Compound & Case & Method & Remark & Result \\
\hline
bare β-Si3N4(0001) & reacted EtOH (split into C2H5O (on Si) and H (on N)), coverage 0.67 per nm² & r2SCAN on r2SCAN+rVV10 geometries & the surface is metastable, as it has a lower form; other products may be lower & adsorbate-induced vacuum level shift relative to the adsorbate-free surface -0.28 eV \\
bare monoclinic HfO2(-111) substrate & ordered monolayer of the carboxylic acid C13H10O2 (R-COOH → RCOO* + H*, R = biphenyl-4-yl, H* on a surface anion), molecular coverage 2.29 nm⁻², 1 per periodic cell & rev-vdW-DF2 & this kind of calculation missed its lab check; such tilts were far too large & angle between the chain axis and the surface normal 58 ° \\